Simulation summary

## Cs2AgSbI6 (space group P4/mmm), +1.2% biaxial strain in the (100) plane
PBEsol results
cell volume per atom: 43 Å3/atom